DFT results

| crystal | space group | functional | result |
|---|---|---|---|
| Ag2SnCl4 | Fmm2 | hybrid DFT (HSE06) | hole Fermi surface complexity factor (HSE06) 1.2; minimum effective mass of holes over all directions at the HSE06 level 0.38 m_e; HSE06 hole effective mass along the heaviest direction 1.53 m_e; minimum vertical separation between the two highest valence bands near the VBM (HSE06) 0.62 eV; assured hole complexity factor calculated with the HSE06 hybrid functional 1.2; assured hole density-of-states effective mass (HSE06) 0.59 m_e |
| chalcopyrite AgAlS2 | I-42d | hybrid DFT (HSE06) | hole Fermi surface complexity factor (HSE06) 5.3; minimum effective mass of holes over all directions at the HSE06 level 1.69 m_e; HSE06 hole effective mass along the heaviest direction 2.58 m_e; minimum vertical separation between the two highest valence bands near the VBM (HSE06) 0.23 eV; assured hole complexity factor calculated with the HSE06 hybrid functional 1.7; assured hole density-of-states effective mass (HSE06) 2.35 m_e |
| Mg9Sb2AsN3 | P-3m1 | hybrid DFT (HSE06) | hole Fermi surface complexity factor (HSE06) 1.4; minimum effective mass of holes over all directions at the HSE06 level 0.39 m_e; HSE06 hole effective mass along the heaviest direction 0.41 m_e; minimum vertical separation between the two highest valence bands near the VBM (HSE06) 0.00 eV; assured hole complexity factor calculated with the HSE06 hybrid functional 1.4; assured hole density-of-states effective mass (HSE06) 0.52 m_e |
| plumbous iodide | Pnnm | hybrid DFT (HSE06) | hole Fermi surface complexity factor (HSE06) 2.1; minimum effective mass of holes over all directions at the HSE06 level 0.69 m_e; HSE06 hole effective mass along the heaviest direction 1.07 m_e; minimum vertical separation between the two highest valence bands near the VBM (HSE06) 0.44 eV; assured hole complexity factor calculated with the HSE06 hybrid functional 2.0; assured hole density-of-states effective mass (HSE06) 1.31 m_e |
| Zn4Te3Se | P-43m | hybrid DFT (HSE06) | hole Fermi surface complexity factor (HSE06) 2.0; minimum effective mass of holes over all directions at the HSE06 level 0.49 m_e; HSE06 hole effective mass along the heaviest direction 0.49 m_e; minimum vertical separation between the two highest valence bands near the VBM (HSE06) 0.00 eV; assured hole complexity factor calculated with the HSE06 hybrid functional 2.0; assured hole density-of-states effective mass (HSE06) 0.77 m_e |
| AgSi2H2Br | P2_1/m | hybrid DFT (HSE06) | hole Fermi surface complexity factor (HSE06) 1.8; minimum effective mass of holes over all directions at the HSE06 level 0.60 m_e; HSE06 hole effective mass along the heaviest direction 36.71 m_e; minimum vertical separation between the two highest valence bands near the VBM (HSE06) 0.15 eV; assured hole complexity factor calculated with the HSE06 hybrid functional 1.8; assured hole density-of-states effective mass (HSE06) 2.00 m_e |
| SrAg2GeS4 | I-42m | hybrid DFT (HSE06) | hole Fermi surface complexity factor (HSE06) 1.1; minimum effective mass of holes over all directions at the HSE06 level 0.37 m_e; HSE06 hole effective mass along the heaviest direction 0.99 m_e; minimum vertical separation between the two highest valence bands near the VBM (HSE06) 1.67 eV; assured hole complexity factor calculated with the HSE06 hybrid functional 1.1; assured hole density-of-states effective mass (HSE06) 0.50 m_e |
| In2AlP3 | Cmc2_1 | hybrid DFT (HSE06) | hole Fermi surface complexity factor (HSE06) 0.9; minimum effective mass of holes over all directions at the HSE06 level 0.65 m_e; HSE06 hole effective mass along the heaviest direction 1.13 m_e; minimum vertical separation between the two highest valence bands near the VBM (HSE06) 0.05 eV; assured hole complexity factor calculated with the HSE06 hybrid functional 0.9; assured hole density-of-states effective mass (HSE06) 0.72 m_e |
| CaBePH | P4/nmm | hybrid DFT (HSE06) | hole Fermi surface complexity factor (HSE06) 8.4; minimum effective mass of holes over all directions at the HSE06 level 0.43 m_e; minimum vertical separation between the two highest valence bands near the VBM (HSE06) 0.04 eV; assured hole complexity factor calculated with the HSE06 hybrid functional 6.7; assured hole density-of-states effective mass (HSE06) 2.19 m_e |
| Ca2SbI | R-3m | hybrid DFT (HSE06) | hole Fermi surface complexity factor (HSE06) 1.0; minimum effective mass of holes over all directions at the HSE06 level 0.46 m_e; HSE06 hole effective mass along the heaviest direction 1.76 m_e; minimum vertical separation between the two highest valence bands near the VBM (HSE06) 0.29 eV; assured hole complexity factor calculated with the HSE06 hybrid functional 1.0; assured hole density-of-states effective mass (HSE06) 0.61 m_e |
| Ag2MgSiSe3S | Cm | hybrid DFT (HSE06) | hole Fermi surface complexity factor (HSE06) 1.9; minimum effective mass of holes over all directions at the HSE06 level 0.46 m_e; HSE06 hole effective mass along the heaviest direction 5.56 m_e; minimum vertical separation between the two highest valence bands near the VBM (HSE06) 0.13 eV; assured hole complexity factor calculated with the HSE06 hybrid functional 1.7; assured hole density-of-states effective mass (HSE06) 1.39 m_e |
| ZnBeS2 | Pna21 | hybrid DFT (HSE06) | hole Fermi surface complexity factor (HSE06) 0.9; minimum effective mass of holes over all directions at the HSE06 level 0.88 m_e; HSE06 hole effective mass along the heaviest direction 1.48 m_e; minimum vertical separation between the two highest valence bands near the VBM (HSE06) 0.04 eV; assured hole complexity factor calculated with the HSE06 hybrid functional 0.9; assured hole density-of-states effective mass (HSE06) 1.02 m_e |
| AgZnBeAlTe4 | I-4 | hybrid DFT (HSE06) | hole Fermi surface complexity factor (HSE06) 1.1; minimum effective mass of holes over all directions at the HSE06 level 0.53 m_e; HSE06 hole effective mass along the heaviest direction 0.54 m_e; minimum vertical separation between the two highest valence bands near the VBM (HSE06) 0.03 eV; assured hole complexity factor calculated with the HSE06 hybrid functional 1.1; assured hole density-of-states effective mass (HSE06) 0.57 m_e |
| chalcopyrite GaAlAs2 | - | hybrid DFT (HSE06) | hole Fermi surface complexity factor (HSE06) 2.0; minimum effective mass of holes over all directions at the HSE06 level 0.47 m_e; HSE06 hole effective mass along the heaviest direction 0.47 m_e; minimum vertical separation between the two highest valence bands near the VBM (HSE06) 0.00 eV; assured hole complexity factor calculated with the HSE06 hybrid functional 2.0; assured hole density-of-states effective mass (HSE06) 0.74 m_e |
| MgBe3Te4 | I-42m | hybrid DFT (HSE06) | hole Fermi surface complexity factor (HSE06) 1.0; minimum effective mass of holes over all directions at the HSE06 level 0.53 m_e; HSE06 hole effective mass along the heaviest direction 0.56 m_e; minimum vertical separation between the two highest valence bands near the VBM (HSE06) 0.04 eV; assured hole complexity factor calculated with the HSE06 hybrid functional 1.0; assured hole density-of-states effective mass (HSE06) 0.52 m_e |
| TlGeCl3 | P2_1/m | hybrid DFT (HSE06) | hole Fermi surface complexity factor (HSE06) 3.2; minimum effective mass of holes over all directions at the HSE06 level 1.02 m_e; HSE06 hole effective mass along the heaviest direction 5.34 m_e; minimum vertical separation between the two highest valence bands near the VBM (HSE06) 0.00 eV; assured hole complexity factor calculated with the HSE06 hybrid functional 3.2; assured hole density-of-states effective mass (HSE06) 3.77 m_e |